formula; symmetry; system; functional; remark; conductivity mass at 300 K (a) [m_e]; conductivity mass at 300 K (c) [m_e]
gamma-GaSe; R3m, #160; electron carriers; PBEsol on HSE06 bands; "The mobility isn't shown to be converged with the carriers' mesh of wavevectors; Its two meshes differ by a factor of 1.5 or more, so the mobility and what follows from it may be far off"; 0.26; 0.29